Computed values

| Compound | Space group | System | Method | EA [eV] |
|---|---|---|---|---|
| monoclinic InGa2P2Sb(010) surface | Cm, no. 8 | film thickness 4.1 Å | sX-LDA | 3.72 |